[HSE06] diamond cubic Si (space group Fd-3m), interstitial Zr, charge +1, spin 3/2, about Td symmetry, nucleus: Si with 4 Si at 2.32 to 2.47 Å and 1 Zr at 2.53 Å, 2.53 Å from the atom with the most spin, mean of 4 alike (remark: the isotropic part lacks core polarization): ²⁹Si isotropic hyperfine coupling constant = -1.95 MHz, anisotropic part b of the silicon-29 hyperfine interaction (where A∥ = a + 2b) = -0.84 MHz
[DD-PBE0 on HSE06 geometries] 4H-SiC (space group P63mc), B on Si's site next to interstitial O, 4H polytype, charge 0, spin 1/2, on the hexagonal site of Si, about C1 symmetry, nucleus: Si with 4 C at 1.87 to 1.89 Å, 4.52 Å from the atom with the most spin (remark: the isotropic part lacks core polarization): ²⁹Si isotropic hyperfine coupling constant = -10.5 MHz, anisotropic part b of the silicon-29 hyperfine interaction (where A∥ = a + 2b) = -1.62 MHz